DFT results

## Ga2SeS, neutral S vacancy in a sheet, 32-atom cell, from the pure elements
PET-OMat-S (machine-learned potential) results
formation energy: 2.61 eV

## Zn3InAlO6 (R3m, #160), O_{i}^{×}, 33-atom simulation cell, with respect to the elemental phases
DFT (r2SCAN) results
formation energy: 1.85 eV

## HfTaAlC (P-3m1, #164), Ta_{Al}^{×}, 32-atom simulation cell, with respect to the elemental phases
DFT (r2SCAN) results
remark: doubtful
formation energy: 1.47 eV

## Mg4HfN4 (P-43m, #215), Hf_{Mg}^{×} (site 1 of 2), 36-atom simulation cell, with respect to the elemental phases
DFT (PBE) results
remark: doubtful: it includes the strain energy of another functional's geometry
formation energy: 1.34 eV

## Ga5AlP4As2 (P3m1), neutral As-on-Ga antisite (site 1 of 5), 36-atom cell, from the pure elements
PET-OMat-S (machine-learned potential) results
formation energy: 1.51 eV

## CuZn2GaS4 (I-42m, #121), Va_{S}^{×}, 32-atom simulation cell, with respect to the elemental phases
DFT (PBEsol) results
formation energy: 3.22 eV

## HfTa2NbC4 (P2/m, #10), Hf_{Ta}^{×} (site 2 of 2), 32-atom simulation cell, with respect to the elemental phases
DFT (PBEsol) results
formation energy: -0.62 eV

## GeSi2N4 (Pm, #6), Va_{Ge}^{×} (site 2 of 2), 28-atom simulation cell, with respect to the elemental phases
PBEsol+D3 results
remark: doubtful: it includes the strain energy of another functional's geometry
formation energy: 8.98 eV

## ordered Ge0.2Si0.8C (P3m1, #156), Ge_{Si}^{×} (site 4 of 4), 40-atom simulation cell, with respect to the elemental phases
DFT (PBEsol) results
formation energy: 1.28 eV

## In3GaAl2N6 (P3m1, #156), Ga_{Al}^{×} (site 2 of 2), 36-atom simulation cell, with respect to the elemental phases
PET-OMat-S (machine-learned potential) results
formation energy: 1.65 eV

## RuCoNi2Si8 (P4/mmm, #123), Co_{i}^{×}, 24-atom simulation cell, with respect to the elemental phases
MACE-MPA-0 (machine-learned potential) results
formation energy: -0.18 eV

## TiW2B6 (R-3m, #166), Va_{W}^{×}, 36-atom simulation cell, with respect to the elemental phases
PET-OMAD-S (machine-learned potential) results
formation energy: -0.26 eV

## SnC (P63mc), neutral C vacancy (site 2 of 2), 32-atom cell, C-rich
r2SCAN+D3(BJ) results
remark: doubtful: it includes the strain energy of another functional's geometry
formation energy: 0.85 eV

## Si2CN4 (Aea2, #41), Va_{Si}^{×}, 28-atom simulation cell, with respect to the elemental phases
DFT (PBE) results
remark: doubtful: it includes the strain energy of another functional's geometry
formation energy: 11.35 eV

## TaNbC2 (P4/mmm), neutral Ta vacancy, 32-atom cell, from the pure elements
PET-OMAD-S (machine-learned potential) results
formation energy: 4.53 eV

## ordered Si0.5Ge0.5 (P3m1, #156), Si_{i}^{×}, Si-rich limit, 36-atom supercell
DFT (r2SCAN) results
remark: doubtful: it includes the strain energy of another functional's geometry
formation energy: 3.43 eV

## strontium digallide (SrGa2) (P6/mmm, #191), Va_{Sr}^{×}, Ga-rich limit, 24-atom supercell
BLYP results
remark: doubtful: it includes the strain energy of another functional's geometry
formation energy: 0.86 eV

## K2Hg2BiSb (P-6m2), neutral Bi-on-Sb antisite, 24-atom cell, from the pure elements
DFT (PBEsol) results
formation energy: 0.20 eV

## ordered Al0.75Ga0.25N (Pm-3m, #221), Al_{Ga}^{×}, 32-atom simulation cell, with respect to the elemental phases
r2SCAN+D3(BJ) results
remark: doubtful: it includes the strain energy of another functional's geometry
formation energy: -2.68 eV

## cubic dititanium carbide, Va_{Ti}^{×}, C-rich limit, 24-atom supercell
DFT (PBE) results
formation energy: 3.83 eV

## WMoN2 (P3m1), neutral N vacancy (next to 1 Mo and 3 W), 36-atom cell, from the pure elements
WC results
remark: doubtful: it includes the strain energy of another functional's geometry
formation energy: 1.75 eV

## aluminum oxide (Al2O3) (R3m, #160), Va_{Al}^{×} (5-fold site), O-rich limit, 35-atom supercell
DFT (r2SCAN) results
formation energy: 4.05 eV

## zinc-blende gallium(III) phosphide (F-43m, #216), Va_{P}^{×}, P-rich limit, 32-atom supercell
PET-OMat-S (machine-learned potential) results
formation energy: 3.17 eV

## Cs2SiAs2 (Ibam, #72), As_{Si}^{×}, 30-atom simulation cell, with respect to the elemental phases
MACE-MPA-0+D3(BJ) (machine-learned potential) results
formation energy: 1.22 eV